Computed values

hydroxylated monoclinic ZrO2(-111), with 4.5 bridging OH per nm², carrying the product of O-H* + MoOF4 → O-MoOF3* + HF, reaction MoOF3* + H2 → MoHOF2* + HF, 1.33 nm² cell
functional: r2SCAN+rVV10
remark: the saddle may be that of another motion
transition-state Bader charge of the reacting Zr atom: 2.65 e
transition-state Bader charge of the reacting Mo atom: 2.71 e
transition-state Bader charge of the reacting F atom: -0.75 e